cubic BaSnO3 in Pm-3m, no spin; r2SCAN meta-GGA; formation energy -2.5 eV per atom